Calculated properties

Within r2SCAN, Ta3W2Rh in P4/mmm is found to have a plasma frequency ω_p of 4.46 eV, an rms band velocity at the Fermi level of 4.10 ×10⁵ m/s, a ρ_0 × λ of 11.6 ×10⁻¹⁶ Ω m², an ω_p,min of 3.72 eV, a ħω_p (max) of 4.79 eV and a resistivity scaling figure of merit ρλ for the best axis of 10.2 ×10⁻¹⁶ Ω m².
ZrCuGeAs in P4/nmm was studied in r2SCAN, where its mean imaginary dielectric constant ε₂ due to interband transitions at wavelengths of 800 to 2500 nm equals 30.